tetragonal lead germanide (PbGe5) (I-4m2, no. 119)
functional: LDA
density of states within about 0.2 eV of the Fermi energy: 0.053 states/eV per atom
G_H: 39.88 GPa
Young's modulus E in the Hill approximation: 98.33 GPa
single-crystal elastic constant C11: 118.2 GPa
single-crystal elastic constant C12: 26.10 GPa
single-crystal elastic constant C13: 40.50 GPa

WReS4 (P-6m2), at 6 GPa
functional: LDA
density of states within about 0.2 eV of the Fermi energy: 0.489 states/eV per atom
maximum atom-resolved spin moment: 0.000 μB